Formula & Symmetry & System & Method & Result \\
\hline
SrNiCuZn & R3m & - & DFT-PBEsol & ΔE$_f$ -0.15 eV atom⁻¹ \\
Ba-Zn-Ga-Al compound BaZnGa$_2$Al & I$\bar{4}$m2, no. 119 & - & DFT-PBEsol & single-crystal elastic constant C33 93.26 GPa; single-crystal elastic constant C44 54.33 GPa; Drude plasma energy ħω_p averaged over directions 4.663 eV; intraband plasma energy for polarisation parallel to the basal plane 4.909 eV; Drude ħω_p (c-axis component) 4.127 eV; direction-averaged ρλ 17.23 10⁻¹⁶ Ω m² \\
barium strontium oxide Ba$_2$SrO$_3$ & Cmcm, no. 63 & at 6 GPa & r2SCAN+D3(BJ)+SOC & atomic volume 17.9 Å³ per atom \\
Zr-Ti-Zn compound Zr$_2$TiZn & P4/mmm, no. 123 & - & hybrid DFT (HSE06) & single-crystal elastic constant C13 98.10 GPa; single-crystal elastic constant C33 112.7 GPa; single-crystal elastic constant C44 82.73 GPa; Poisson's ratio (Voigt–Reuss–Hill average) 0.339; polycrystalline longitudinal sound velocity 4.944 km s⁻¹; isotropic aggregate V$_S$ 2.438 km s⁻¹ \\